Calculated properties

crystal, symmetry, method, mixing enthalpy with respect to I4/mmm Cs2SnCl2I2 and I4/mmm Cs2SnBr2I2 [meV/atom]
Cs2SnBrClI2, "C2/m, #12", LDA, 2.766
Cs4Sn2Br3ClI4, C2/m, LDA, 1.096